Compound; Space group; Case; Method; Remark; Calculated E_gap [eV]; measured
ordered MgW0.5Mo0.5; P4mm; -; PBEsol+DMFT; -; 0.00; -
TiNi5; Cmmm; +1.5% biaxial strain in the (001) plane; hybrid DFT (HSE06); -; 0.00; -
Mo5Si2V; P-4m2; lattice parameters set to VMo5Ge2 values; DFT (PBEsol); -; 0.00; -
CdCu2HfSe4; I-42m; uniaxially strained by -0.5% along [001]; hybrid DFT (HSE06); -; 2.02; -
hexagonal strontium nickelate; -; P = 9 GPa; GW (G₀W₀@HSE06); doubtful: the differences between the cells may be largely numerical noise or rounding; 3.72; -
Mn2CoZnC; P4/mmm; -; PBEsol+DMFT; -; 0.00; -
HgMgSe4Zn2; Aem2; -; TASK; -; 2.08; -
NiO6Sr2Ta; Fm-3m; spin-unpolarized; DFT (r2SCAN); -; 0.00; -
FeGa2MnNi4; P4/mmm; -; hybrid DFT (HSE06); -; 0.00; -
MgHgS2; Cm; +1% biaxial strain in the (001) plane; r2SCANh; -; 2.03; -
ScF3; Pm-3m; -2% uniaxial strain along [110]; hybrid DFT (HSE06); -; 8.79; -
famatinite-type AsCu3Se4; -; shear strain of +5.4% between the [100] and [001] directions; hybrid DFT (HSE06); -; 0.00; unstrained AsCu3Se4 (I-42m): band gap = 0.88 eV (298 K)